Calculated properties

compound	case	functional	remark	s-orbital spin population in the atom's PAW sphere [electrons]	p spin population ρp inside the atom's PAW sphere [electrons]	d-projected spin population within the atomic PAW sphere [electrons]
amorphous InGaZnO₄ with a low mass density of 4.75 g cm⁻³	Zn atom (neighbours O at 1.90, 2.03 and 2.20 Å; H at 1.68 Å; nearest metal Zn at 2.68 Å; 1.68 Å from the defect) at an O vacancy holding one H (charge 0; as H on metal; the missing O was bonded to 2 In and 1 Zn; nearest metals In at 2.1 Å, Zn at 2.2 Å, In at 2.4 Å, Ga at 3.1 Å and Ga at 3.8 Å)	r2SCAN	a learned potential made the glass; it may ionize in a larger cell; this form is never the stable one in HSE06	0.006	0.005	0.004